Simulation summary

PbSnS2 (space group R-3m), neutral S interstitial, 28-atom cell, from the pure elements | PET-MAD-S 1.6 (machine-learned potential) | E_form: 1.07 eV
trigonal ordered Ga0.625Al0.375N (space group P3m1, No. 156), V(Ga)^0 (site 5 of 5), 48-atom cell, from the pure elements | GGA-PBE | E_form: 7.02 eV
orthorhombic InAu3 (space group Pmmn, No. 59), V(Au)^0 (site 1 of 2), 32-atom cell, Au-rich | r²SCAN (remark: doubtful: it includes the strain energy of another functional's geometry) | E_form: 0.07 eV
orthorhombic ordered Si0.5Ge0.5 (space group Imm2, No. 44), Ge(Si)^0, under -1.2% of biaxial strain in the (110) plane, 32-atom cell, Si-rich | MACE-MPA-0 (machine-learned potential) | E_form: -0.12 eV
GeSb2Te4, V(Sb)^0 (site 1 of 2) in a sheet, 28-atom cell, from the pure elements | DFT-LDA (remark: doubtful: it includes the strain energy of another functional's geometry) | E_form: 1.06 eV
monoclinic ordered Ga0.5Al0.5As (space group Cm, No. 8), V(Al)^0 (site 1 of 3), 36-atom cell, from the pure elements | GGA-PBEsol (remark: doubtful) | E_form: 3.71 eV
hexagonal NbS2 (space group P6_3/mmc, No. 194), S(i)^0, 24-atom cell, S-rich | SevenNet-0 (machine-learned potential) (remark: doubtful: it includes the strain energy of another functional's geometry) | E_form: 2.25 eV
tetragonal InPbLi2 (space group P4/mmm, No. 123), V(Pb)^0, 32-atom cell, from the pure elements | GGA-PBE (remark: doubtful) | E_form: 0.69 eV
Ti4Si3Ge (space group Fmmm), neutral Ge vacancy, 32-atom cell, from the pure elements | GGA-PBE | E_form: 1.77 eV
tetragonal TiCu4P2As2 (space group P4/mmm, No. 123), V(Ti)^0, 36-atom cell, from the pure elements | GGA-PBEsol | E_form: 3.15 eV
monoclinic ordered PtGe0.5Si0.5 (space group Pm, No. 6), Si(Ge)^0 (site 2 of 4), 32-atom cell, from the pure elements | PET-OMat-S (machine-learned potential) | E_form: -0.24 eV
triclinic NbTa2CN2 (space group P1, No. 1), V(Ta)^0 (3-fold site), 36-atom cell, from the pure elements | GGA-PBE | E_form: 5.08 eV
orthorhombic ordered Hf0.5Ti0.5GeO4 (space group Immm, No. 71), Hf(Ge)^0, 36-atom cell, from the pure elements | PW91 (remark: doubtful: it includes the strain energy of another functional's geometry) | E_form: -5.09 eV
KZn4As3 (space group P4/mmm), neutral K vacancy, 32-atom cell, from the pure elements | r²SCAN | E_form: 2.23 eV
rhombohedral TiSiC2 (space group R3m, No. 160), V(Ti)^0, 28-atom cell, from the pure elements | GGA-PBE | E_form: 7.36 eV
YB6 (space group Pm-3m), neutral B vacancy, 28-atom cell, Y-rich | SevenNet-0 (machine-learned potential) | E_form: 0.53 eV